{"compound": "carbon interstitial near the heterointerface of an amorphous Al2O3 film on amorphous InGaZn4O7", "system": "1.8 Å into the amorphous InGaZn4O7 from interface 1, bonded to 3 O at charge +4, bonded to 1 O + 2 Zn at charge 0", "method": "hybrid DFT (HSE06)", "remark": "one site in one model; a metastable level; the glass itself may hold the carrier; not converged with the cell's size; its depth differs with its charge; this method missed its lab check; includes rebonding", "vertical level above valence band of amorphous InGaZn4O7 (charge +2 to +3) [eV]": -0.15, "relaxation energy after the vertical transition (charge +2 to +3) [eV]": 1.83, "mass-weighted displacement ΔQ between the charge states (+3/+2) [amu^½ Å]": 14.8}
{"compound": "N_O defect near the interface between amorphous HfO2 and the amorphous InGaZn4O7 beneath it", "system": "5.5 Å into the amorphous HfO2 from interface 2, at a site bonded to 4 Hf", "method": "hybrid DFT (HSE06)", "remark": "one site in one model; one charge is only metastable; includes a wider rearrangement of the stack; not converged with the cell's size; this method missed its lab check; includes rebonding", "vertical level above valence band of amorphous InGaZn4O7 (charge +3 to +4) [eV]": 0.16, "relaxation energy after the vertical transition (charge +3 to +4) [eV]": 2.43, "mass-weighted displacement ΔQ between the charge states (+4/+3) [amu^½ Å]": 33.0}